Calculations on a C atom (bonded to 3 H and O) of intact adsorbed MeOH on ZrO2(-111) (monoclinic, hydroxylated, bridging OH at 4.5 nm⁻²) (adsorption density 0.75 nm⁻²) with PBEsol ΔSCF on r2SCAN+rVV10 geometries (remark: not checked against measurements; a bond of the surface opens) yield a C 1s XPS chemical shift from C bound to 3 H and one O in gaseous methanol of -1.32 eV.
With r2SCAN+rVV10, we obtain for the reaction Hf(NMe2)4 → HfC8H24N4(H)* (in which the surface's O-H bond parts, with what it took from the surface in brackets; Hf(NMe2)4 = tetrakis(dimethylamido)hafnium) at a full inhibitor layer of ethanol (bound by EtOH + OH* → C2H5O* + H2O; 5.9 per nm²), less one molecule per cell, on amorphous HfO2 with 6.7×10¹⁴ OH/cm² (lateral cell area: 1.19 nm²) (remark: one patch of a glass that a learned potential made) a reacting N···H separation at the transition state of 1.23 Å and a reacting O···H separation at the transition state of 1.25 Å.
With r²SCAN, we obtain for a Zn atom (neighbours O at 2.01, 2.07 and 2.11 Å; H at 1.70 Å; nearest metal Zn at 2.61 Å; 1.7 Å from the defect) at an O vacancy holding one H (charge 0; as H on metal; the missing O was bonded to 4 Zn; nearest metals Zn at 1.7 Å, Zn at 2.1 Å, Zn at 2.2 Å, Zn at 2.7 Å and Ga at 3.2 Å) in amorphous GaZnO_x (Ga/Zn = 1/5) (remark: a learned potential made the glass; it may ionize in a larger cell; this form is never the stable one in HSE06) an integrated s spin density within the atom's PAW sphere of 0.023 electrons, an on-site p spin magnetisation within the PAW radius of 0.026 electrons and a d-projected spin population within the atomic PAW sphere of 0.011 electrons.
Calculations on an O atom (bonded to 2 Ga and 2 Zn at 1.90 to 2.03 Å) in amorphous InGaZnO_x (In/Ga/Zn molar ratio 1/3/2) (no defects, quench #7) with r2SCAN with semicore states (remark: such values missed their lab check; a learned potential made the glass) yield a ¹⁷O quadrupole coupling constant (C_Q) of -2.04 MHz.
With r2SCAN+rVV10//rev-vdW-DF2, we obtain for the surface reaction cyclo[C(CH2CH3)(SiI2)CHCHCHCH](ads) → EtCp(ads) + SiI2(ads) on Ni-terminated δ-Ni2Si(100) (b < a < c setting) (remark: not checked against measurements; a bond is so stretched that an adsorbate may be little more than its pieces) a ΔrE for separately adsorbed species of -0.59 eV.
With transition-state theory on optB88-vdW//r2SCAN+rVV10, we obtain for the reaction O-H* + Hf(MeCp)2Me(OMe) → O-Hf(MeCp)2Me* + MeOH (Hf(MeCp)2Me(OMe) = methoxo(methyl)bis(methylcyclopentadienyl)hafnium) at a full inhibitor layer of trimethoxy(propyl)silane (bound by Si(nPr)(OMe)3 + H* → SiC5H13O2* + CH4O; 2.8 per nm²), less one molecule per cell, on amorphous SiO2 with 4.1×10¹⁴ OH/cm² (1.45 nm² supercell, gas pressure 10 Pa) (remark: not checked against measurements; a spectator ligand has slipped on or left its metal; one patch of a glass that a learned potential made; the slab has a lower form; with estimated vibrations) a log₁₀ of the net reaction rate per surface site (s⁻¹) at 150 °C, side reactions ignored of -1.5, a log₁₀ of the net reaction rate per surface site (s⁻¹) at 250 °C, side reactions ignored of -2.1 and a log₁₀ of the net reaction rate per surface site (s⁻¹) at 350 °C, side reactions ignored of -2.5.
Calculations on the reaction CHCCCH* → CHCCC* + H* on Mo(321) with optB88-vdW//rev-vdW-DF2 (remark: not checked against measurements) yield a ΔrE for separately adsorbed species of -0.27 eV.
With RPBE//rev-vdW-DF2, we obtain for the reaction TiCpCl3(g) + 9/2 [AlH(CH3)2]2(g) → TiAl(s) + AlCp(g) + 6 Al(CH3)3(g) + AlCl3(g) + 9/2 H2(g) (remark: this method missed its lab check, putting depositions too far uphill) an electronic reaction energy ΔEr of 3.85 eV, a Gibbs free energy change at 200 °C for gaseous reactants and products each at 1 bar of -1.32 eV, a Gibbs free energy change at 300 °C for gaseous reactants and products each at 1 bar of -2.29 eV and a Gibbs free energy change at 400 °C for gaseous reactants and products each at 1 bar of -3.27 eV.